reconstructed a-InGaZnO4 surface with OH, further modified with 0.9 HF per nm², recoil ejection of GaF from the surface, kick along the outward normal to the group GaF as a whole, which has 4 Ga-O bonds to the surface and whose Ga lies 1.70 Å below the highest atom, 1.16 nm² cell at 0 K, one trajectory after a recoil of 13.96 eV, the departing fragment being the kicked atoms with any ligands that hung on them, less any that have broken away by r²SCAN molecular dynamics (remark: a learned potential made the glass) → magnetic moment within the departing fragment's atomic spheres at 95.8 fs 0.00 μ_B, magnetic moment within the departing fragment's atomic spheres at 122.51 fs 0.00 μ_B, magnetic moment within the departing fragment's atomic spheres at 148.01 fs 0.00 μ_B, magnetic moment within the departing fragment's atomic spheres at 170.51 fs 0.01 μ_B, magnetic moment within the departing fragment's atomic spheres at 196.01 fs 0.00 μ_B